formula, case, method, remark, isotropic hyperfine parameter a for zirconium-91 [MHz]
m-zirconia, "titanium dopant on a zirconium site complexed with a nitrogen dopant on an oxygen site, charge 0, spin 1/2, on the O site with 3 Zr at a mean 2.09 Å, about C1 symmetry, nucleus: Zr with 6 O at 2.05 to 2.25 Å and 1 N at 2.18 Å, 2.18 Å from the atom with the most spin", PBEsol on HSE06 geometries, hardly checked against measurements for such a metal; this charge is never the stable one; the isotropic part is numerically unsure by about 3 MHz; the isotropic part lacks core polarization, 9.13